crystal & space group & functional & result \\
\hline
CsAuS (cesium gold sulfide) & Cmcm, no. 63 & HSE06 & calculated minimum direct band gap 2.96 eV \\
Sc$_3$Mn$_2$Ge$_3$ (scandium manganese germanide) & Cmcm, no. 63 & PBE & net spin moment 0.00 μ_B/atom \\
La$_5$Ge$_3$ (lanthanum germanide) & C2/m, no. 12 & r²SCAN+rVV10 & highest magnetic moment on any atom 0.09 Bohr magnetons; saturation magnetization 0.00 T; spin polarization ratio at the Fermi energy (absolute value) 0.0 %; energy gain of the FM state over the most stable alternative spin configuration -9 meV per magnetic atom \\
Bi2O2IBr & P4mm & DD-r²SCANH with spin-orbit coupling & DD-r2SCANH minimum direct gap minus fundamental gap 0.26 eV \\
U$_2$O$_4$Br$_3$Cl & C2/m, no. 12 & r²SCAN+U & formation energy from the elements -2.33 eV atom⁻¹ \\
CdPdF4 & I4/mcm & HSE06 & calculated minimum direct band gap 3.37 eV \\
YNiRuSi$_2$ (yttrium nickel ruthenium silicide) & I$\bar{4}$m2, no. 119 & r2SCAN & bulk modulus 157 GPa \\
Na2MnScO3F & P63mc & r²SCAN+U & formation energy from the elements -2.81 eV atom⁻¹ \\